{"compound": "one Rh atom on free-standing monolayer h-BN with a single B vacancy whose 3 rim atoms are replaced by O", "system": "where it lands", "method": "r2SCAN+rVV10", "Bader partial charge of rhodium [e]": 0.20, "atomic moment of rhodium by Hirshfeld analysis [μB]": 0.99, "spin moment of the whole cell (N↑ − N↓) [μB]": 1, "shortest Rh–O interatomic distance [angstrom]": 2.11, "shortest Rh–B interatomic distance [angstrom]": 2.25}
{"compound": "Cl_Ni substitution at the CSL Σ5 (310)[001] symmetric tilt boundary in CaF2-structured NiSi2", "system": "solute coverage of one atom per 0.92 nm²", "method": "DFT (PBEsol)", "remark": "not checked against measurements; a lower, rearranged form isn't counted; the fracture surfaces are metastable; the cut leaves faces that lie above the crystal's plain ones", "Rice-Wang change in work of separation per solute atom, solute at its most stable site on either fracture surface (negative if embrittling) [eV]": -3.30}
{"compound": "clean Si(001)-2×1", "system": "band of the antisymmetric Ge-H stretch of GeH2 bonded to Ge (one mode per cell) at the reacting site after the step Ge2H6(g) → Ge2H5* + H* (at neighbouring atoms of two dimers in one row (bare Si and bare Si)), 2.4 nm² cell", "method": "DFT (PBEsol)", "remark": "the product may have lower forms", "mean length of the bonds involved in the stretch [angstrom]": 1.534}
{"compound": "Al_Ga-H complex near the a-HfO2/a-InGa3Zn2O8 interface", "system": "in the amorphous InGa3Zn2O8, 1.1 Å away from interface 1", "method": "TASK", "remark": "one site in one model; one charge is only metastable; the same calculation in HSE06 missed its lab check", "(+1/-1) charge transition level above the a-InGa3Zn2O8 VBM [eV]": 3.38}
{"compound": "gas-phase reaction cyclo[CH(CH3)CH2CH2CH2CH2CH2] → cyclo[CH(CH3)CH2CH2CH2CHCH] + H2", "method": "CCSD(T)//PBE0-D3(BJ)", "remark": "not checked against measurements", "ΔrH(298 K) [kJ mol⁻¹]": 121.5}
{"compound": "zinc-blende indium monophosphide", "space_group": "F-43m", "system": "interstitial silver (Ag_{i})", "method": "DD-RSH-CAM", "closest silver–phosphorus distance, charge state +1 [angstrom]": 2.59}
{"compound": "amorphous indium gallium zinc oxide with an atomic ratio of In:Ga:Zn = 3:1:1", "system": "O atom (bonded to 3 In; 3.92 Å from the defect) at an O vacancy (charge +2; the missing O was bonded to 3 In; nearest metals In at 2.6 Å, In at 2.6 Å, In at 2.7 Å, In at 3.1 Å and In at 3.5 Å)", "method": "HSE06 on r2SCAN geometries", "remark": "such values missed their lab check; a learned potential made the glass", "¹⁷O quadrupole coupling constant (C_Q) [MHz]": 6.11}
{"compound": "amorphous indium gallium zinc oxide with an atomic ratio of In:Ga:Zn = 2:3:1", "system": "Zn atom (neighbours O at 1.93, 2.12 and 2.18 Å; H at 1.56 Å; nearest metal Ga at 3.01 Å; 1.56 Å from the defect) at interstitial H (charge -1; as H on metal; nearest metals Zn at 1.6 Å, Ga at 2.6 Å, Ga at 2.7 Å, Ga at 3.1 Å and Ga at 3.1 Å)", "method": "HSE06 on r2SCAN geometries", "remark": "such values missed their lab check; a learned potential made the glass; usually not the lowest form at this charge", "⁶⁷Zn quadrupole coupling C_Q (eQV_zz/h) [MHz]": -43.4, "EFG asymmetry parameter η": 0.40}
{"compound": "an O vacancy near the interface of amorphous Al2O3 on amorphous In3GaZn2O8", "system": "1.4 Å into the amorphous In3GaZn2O8 from interface 2, at a site bonded to 1 Ga + 2 In + 1 Zn, Fermi level at the VBM of amorphous In3GaZn2O8, against O2 molecules", "method": "HISS", "remark": "one site in one model; not converged with the cell's size; a lower structure may be missing; not checked against measurements", "defect formation energy in charge state +2 [eV]": -1.60}
{"compound": "the gas-phase dissociative ionization e⁻ + Fe(CO)4(SMe2) → Fe(CO)4⁺ + Me2S + 2 e⁻", "method": "PBE0-D3(BJ)//ωB97X-D3(BJ)", "remark": "not checked against measurements; the double hybrid and the other functionals disagree; a ground state's spin is unsure", "thermochemical reaction threshold ΔE(0 K) [eV]": 8.48}
{"compound": "(10-14)-twin boundary in WC-prototype MoP", "method": "r2SCAN meta-GGA", "remark": "not checked against measurements; a lower structure may exist", "ideal fracture energy referenced to plain, relaxed crystal surfaces [J m-2]": 3.94}
{"compound": "P in place of one Ir atom 2.2 Å below the Ir(111) surface", "method": "rev-vdW-DF2", "P height above the topmost atoms of the clean surface [angstrom]": -1.69, "distance of P from the ideal lattice position [angstrom]": 0.58, "d_min(P–Ir) [angstrom]": 2.32, "net charge on phosphorus (Bader partitioning) [e]": 0.36, "Δr_max (host atoms) [angstrom]": 0.17}